r2SCAN + Boltzmann transport with a constant mean free path predicts that AgCd (space group Pm-3m) (r2SCAN structure) (remark: this method missed its lab check; the lattice has imaginary phonons at 295 K in one or more functionals; the mean Hall coefficient's sign depends on the scattering that is assumed) has an ordinary weak-field Hall coefficient at 295 K (negative if electron-like) of 0.521 ×10⁻¹⁰ m³/C.
r2SCAN meta-GGA predicts that N_O in rutile GeO2 has a Bader charge of the N atom (defect charge 0) of -1.14 e and a Bader charge of the N atom (defect charge -1) of -1.64 e.
B2GP-PLYP-D3(BJ)//ωB97X-D3(BJ) gives the gas-phase dissociative electron attachment e⁻ + ZnMe(NEt2) → ZnMe⁻ + NEt2 (remark: not checked against measurements) a thermochemical threshold energy at 0 K of 2.33 eV.
HSE06 on r2SCAN geometries gives an In atom (bonded to 5 O; 2.80 Å from the defect) at interstitial H (charge -1; as H on metal; nearest metals In at 1.9 Å, In at 2.0 Å, In at 2.8 Å, In at 2.8 Å and In at 3.1 Å) in In2O3 (amorphous) (remark: such values missed their lab check, which had only other elements; a learned potential made the glass; usually not the lowest form at this charge; includes a lasting rearrangement of the glass) a quadrupole coupling C_Q of ¹¹⁵In of 353 MHz.
scalar-relativistic r2SCAN predicts that the O–Tc pair (neutral atoms, isolated) (lowest electronic state found, relative to the separate atoms) (remark: not checked against measurements; r2SCAN's free Tc atom has a configuration that isn't the lowest in CCSD(T)) has an interaction energy (1.4 Å apart) of -2.456 eV and an interaction energy (1.5 Å apart) of -4.279 eV.
B2GP-PLYP-D3(BJ)//ωB97X-D3(BJ) predicts that the gas-phase dissociative ionization e⁻ + GeH3(iBu) → GeH2(iBu) + H⁺ + 2 e⁻ (remark: not checked against measurements) has a thermochemical threshold energy at 0 K of 17.09 eV.
RPBE//rev-vdW-DF2 predicts that CoSb2-type RhP2 (remark: not checked against measurements) has a harmonic enthalpy of formation at 298 K (from solid Rh and black phosphorus) of -0.653 eV/atom.
r2SCAN+rVV10 gives the tetragonal (P42/nmc) phase of Hf0.5Zr0.5O2 doped with Ca on 6.25% of cation sites, with 3.12% of the O sites vacant for charge compensation (clamped to the polar phase's (001) plane at +2% biaxial strain, in its own lowest orientation, one quasi-random Hf15Zr15Ca2O62 cell) (remark: not checked against measurements; the tetragonal cell is distorted, and is tetragonal only on average) a shortest edge of the pseudocubic cell of 5.041 Å, a middle edge of the pseudocubic cell of 5.146 Å and a longest edge of the pseudocubic cell of 5.362 Å.
HSE06 on r2SCAN geometries gives indium impurity on a silicon site at a pure-edge Lomer dislocation in Si (space group Fd-3m) (Burgers vector 1/2⟨110⟩, line along ⟨110⟩, glide plane (001), core structure: 5/7 ring, one defect per 15.4 Å of line) (remark: the same calculation in r2SCAN missed its lab check; the crystal between the cell's cores is strongly sheared) a binding energy to the dislocation (positive if they attract, charge -1) of 1.54 eV.
ωB97M-V/C-PCM//B3LYP-D4 predicts that the aqueous oxidation of the Si-H bond of Si(OSiH3)2(SiH3)-H (a cluster model of silicon's native oxide) by H2O2 (3 further explicit waters, etchant at 1 mol/L, multistep oxidation) (remark: this method missed its lab check; the change with temperature is unreliable) has a log10 of the Eyring rate per bond in s⁻¹ (80 °C, 1 mol/L of etchant) of -6.9.
r2SCAN-D4//ωB97X-D3(BJ) predicts that the gas-phase silylation SiH2Cl2 + SiH2Cl2 → SiH2ClSiHCl2 + HCl (remark: not checked against measurements) has an activation enthalpy at 298 K (from separated reactants, singlet path) of 219.1 kJ/mol.
rev-vdW-DF2 on r2SCAN+rVV10 geometries predicts that the reaction Si-O + NH3 → Si-NH2 + H-O of one molecule with one Si-O bond in organosilicate glass (SiCOH) with one methyl group to three Si (modelled as Si30C10O55H30) (at one 1.63 Å bond picked for a low transition state, with the attacked Si bonded to 4 O, and the leaving O to 2 Si at an angle of 126° to the bond) (remark: the same calculation in r2SCAN+rVV10 missed its lab check on reaction energies; the glass is a bond-switching model) has a reaction energy (from the free gas and the empty glass, negative if favourable) of 0.31 eV.
transition-state theory on rev-vdW-DF2//r2SCAN+rVV10 (no better than guessing on published processes) predicts that the initial uptake of MoCl5 after the inhibitor acetylacetone (enol) (100 Pa; a full layer wherever it stays) on pair of bare Mo(110) and, as its reference, amorphous SiO2 with 4.1 OH/nm² (precursor at 10 Pa) (remark: this method missed its lab check on sticking probabilities; first steps on ideal surfaces, not a film's selectivity; one patch of a glass that a learned potential made; the limits are for a further step that takes 1 s or no time; the slab has a lower form; this approach missed its lab check on selectivity; uptake on Mo(110) is rough; uptake on SiO2 may be too low) has a lower limit of log10 of the uptake rate on Mo(110) over that on SiO2 (250 °C) of -6.0, a lower limit of log10 of the uptake rate on Mo(110) over that on SiO2 (400 °C) of -7.7, a lower limit of log10 of the uptake rate on Mo(110) over that on SiO2 (550 °C) of -8.8, a upper limit of log10 of the uptake rate on Mo(110) over that on SiO2 (250 °C) of 2.0, a upper limit of log10 of the uptake rate on Mo(110) over that on SiO2 (400 °C) of -1.2 and a upper limit of log10 of the uptake rate on Mo(110) over that on SiO2 (550 °C) of -1.1.
rev-vdW-DF2 predicts that SiCl2 adsorbed on Ru(0001) has a shortest bond from adsorbate Cl to surface Ru of 2.50 Å, a shortest bond from adsorbate Si to surface Ru of 2.35 Å and a longest Cl-Si bond length within the adsorbate of 2.24 Å.
transition-state theory on RPBE with r2SCAN+rVV10's prefactor predicts that a single Mo adatom on one pseudomorphic layer of Ru grown on Ir(111) (remark: not checked against measurements; the added element's arrangement is assumed) has a rate per path of hopping in the easiest direction (25 °C) of 2100 s⁻¹, a rate per path of hopping in the easiest direction (100 °C) of 140000 s⁻¹, a rate per path of hopping in the easiest direction (250 °C) of 1.8e+07 s⁻¹ and a rate per path of hopping in the easiest direction (400 °C) of 2.6e+08 s⁻¹.
ωB97M-V/C-PCM//B3LYP-D4 gives hydrolysis of the B–O bond in the B2O3 cluster model B(OH)2-OB(OH)2 by H2O in aqueous solution (3 further explicit waters, in pure water, associative path) (remark: this method missed its lab check; in ωB97M-V/SMD it lies below a neighboring minimum, so is no barrier from that side) a Gibbs energy of the second transition state relative to the separated reactants (H transfer, 25 °C) of 42.0 kJ/mol and a Gibbs energy of the third transition state relative to the separated reactants (H transfer, 25 °C) of 48.6 kJ/mol.
r2SCAN+rVV10 predicts that zinc blende GaN doped with 20.8% Sc on the cation sites (stress-free, one quasi-random Ga38Sc10N48 cell) has a mean Bader charge of Ga of 1.63 e, a mean Bader charge of Sc of 1.88 e and a mean Bader charge of N of -1.68 e.
rev-vdW-DF2//r2SCAN+rVV10 gives F-covered Mo(110) at a coverage of 4.8 F atoms/nm², starting from the clean surface (0.84 nm² cell) (remark: r2SCAN+rVV10 missed its lab check on level shifts) a work function of 4.88 eV and a change in work function from the unmodified surface of 0.10 eV.
scalar-relativistic r2SCAN predicts that an isolated pair of neutral Ne and I atoms (lowest electronic state found, classical scattering by the repulsive part of the potential, by centre-of-mass energy) (remark: not checked against measurements) has a momentum-transfer cross section (at 100 eV) of 3.49 Å², a momentum-transfer cross section (at 300 eV) of 2.13 Å², a momentum-transfer cross section (at 1000 eV) of 1.05 Å² and a momentum-transfer cross section (at 3000 eV) of 0.489 Å².
r2SCAN+rVV10 gives the reaction [C3H7O]* + MoO2Cl2 → Cl* + [C3H7O]MoO2Cl at a full inhibitor layer of isopropanol (bound by iPrOH + OH* → C3H7O* + H2O; 3.6 per nm²) on a-Al2O3 with a surface OH coverage of 7.2 per nm² (1.11 nm² cell) (remark: not checked against measurements; from a constrained structure, not a true saddle; one patch of a glass that a learned potential made; the constraint may raise the top; the slab has a lower form; the true top may be higher) a transition-state energy (relative to the separated reactants) of -0.01 eV and an activation barrier (from the adsorbed state) of 0.56 eV.
r2SCAN+rVV10 predicts that a parallel MoS2 bilayer at 50% of the in-plane displacement from AbA BcB to AbA CaC (at -2% biaxial strain, sites lettered from the bottom, anions in capitals) (remark: not checked against measurements) has an energy relative to AbA BcB stacking of 13.25 meV per unit cell and an interlayer spacing between the facing atomic planes of 3.242 Å.
transition-state theory on rev-vdW-DF2//r2SCAN+rVV10 (no better than guessing on published processes) predicts that the initial uptake of RuO4 after the inhibitor 2,2,6,6-tetramethyl-3,5-heptanedione (enol) (100 Pa; a full layer wherever it stays) on bare Ru(0001) versus methylated amorphous SiO2 (a model of SiOCH), with 2.8 Si-CH3 and 1.4 OH per nm² (precursor at 10 Pa) (remark: this method missed its lab check on sticking probabilities; first steps on ideal surfaces, not a film's selectivity; one patch of a glass that a learned potential made; the slab may have a lower form; this approach missed its lab check on selectivity; uptake on Ru(0001) is rough; uptake on SiOCH may be too low) has a log10 of the uptake rate on Ru(0001) over that on SiOCH (150 °C) of 13.7, a log10 of the uptake rate on Ru(0001) over that on SiOCH (250 °C) of 11.8 and a log10 of the uptake rate on Ru(0001) over that on SiOCH (350 °C) of 10.4.
PBEsol ΔSCF on r2SCAN+rVV10 geometries predicts that an I atom (in ISi; bonded to Si) of reacted SiI4 (split into ISi (on Rh) and 3 × I (on Rh)) on bare Rh(111) (coverage 1.01 per nm²) (remark: not checked against measurements; other products may be lower; a charge-transfer final state, so the main line may lie higher) has a core-level I 3d5/2 binding-energy shift (relative to I bonded to Si in gaseous SiI4, after adding the adsorbate-free surface's work function) of -1.63 eV.
HSE06 hybrid DFT predicts that Al on Si's site next to a vacancy of N in Si2N2O (space group Cmc21) (charge +1, spin 1/2, about C1 symmetry, nucleus: N with 3 Si at 1.69 to 1.74 Å, 1.69 Å from the atom with the most spin) (remark: this charge is never the stable one; not fully relaxed) has a principal ¹⁴N hyperfine value (smallest in size) of 9.60 MHz, a principal ¹⁴N hyperfine value (middle in size) of 9.75 MHz, a principal ¹⁴N hyperfine value (largest in size) of 18.3 MHz and a core-polarization part of the isotropic ¹⁴N hyperfine coupling of -2.47 MHz.
ωB97M-V//ωB97X-D3(BJ) predicts that gaseous Sn(O)H⁻ (anion of: hydridooxotin) has a ground-state spin multiplicity of 1.
HSE06 hybrid DFT gives the niobium boride Nb3B4 (space group Immm) (r2SCAN structure, axes a < b < c) a ballistic conductance per area (across the (001) plane) of 0.607 ×10¹⁵ S/m², a ballistic conductance per area (across the (100) plane) of 0.803 ×10¹⁵ S/m², a ballistic conductance per area (across the (010) plane) of 0.710 ×10¹⁵ S/m², a ballistic conductance per area (across the (110) plane) of 0.720 ×10¹⁵ S/m², a ballistic conductance per area (across the (101) plane) of 0.796 ×10¹⁵ S/m² and a ballistic conductance per area (across the (011) plane) of 0.705 ×10¹⁵ S/m².
GGA-PBEsol gives the band of the Si-O stretch of OH bonded to Si (mixed with the motion of the slab's own bonds; one mode per cell) at the reacting site before the step O-H* + SiMe3(NMe2) → O-SiMe3* + HNMe2 on dried amorphous SiO2, with strained, exposed Si and 1.4 free OH per nm² (1.5 nm² cell) (remark: such values missed their lab check in r2SCAN+rVV10; one small patch, and a learned potential made the glass) a harmonic wavenumber of 937 cm-1.
HSE06 hybrid DFT predicts that monoclinic Al:HfO2 (space group P21/c) with 12.5% Al on the cation sublattice, 3.12% compensating vacancies on the O sublattice and sequential dopant filling of adjacent cation layers perpendicular to the polar phase's c axis (stress-free, Hf28Al4O62 cell) (remark: not checked against measurements) has a calculated band gap (counting any defect levels) of 5.94 eV.
r2SCAN with semicore states gives an In atom (bonded to 6 O at 2.14 to 2.27 Å) in a-In-Ga-O (cation ratio In:Ga = 3:1) (defect-free, quenched sample 3) (remark: such values missed their lab check, which had only other elements; a learned potential made the glass) a quadrupole coupling C_Q of ¹¹⁵In of -155 MHz.
scalar-relativistic r2SCAN predicts that the Nb–Ta pair (neutral atoms, isolated) (lowest electronic state found) has a highest occupied orbital energy (0.35 Å apart) of -4.05 eV, a highest occupied orbital energy (0.4 Å apart) of -2.25 eV, a highest occupied orbital energy (0.45 Å apart) of -3.53 eV, a highest occupied orbital energy (0.5 Å apart) of -4.32 eV, a highest occupied orbital energy (0.6 Å apart) of -4.25 eV and a highest occupied orbital energy (0.7 Å apart) of -4.45 eV.
rev-vdW-DF2 predicts that Al(CH3CH(CH2)CH3)3Br adsorbed on a (110)-oriented, aluminum-terminated Al3Ta substrate has a shortest bond from adsorbate Br to surface Al of 2.52 Å, a Al-Br bond length within the adsorbate of 2.60 Å, a longest Al-C bond length within the adsorbate of 2.04 Å and a longest C-C bond length within the adsorbate of 1.54 Å.
DFT-LDA gives perovskite BaSnO3 (stress-free, space group I4/mcm, pseudocubic axes a ≤ b ≤ c, single domain at 0 K and fixed strain) (remark: its symmetry isn't settled) a mean static permittivity of 20.3, a static permittivity along a of 20.4, a static permittivity along b of 20.4 and a static permittivity along c of 20.3.